orthorhombic TiBrClI₂ in Cmmm, 2/2 superlattice; HSE06+D3; average Cl nearest-neighbor distance: 2.237 Å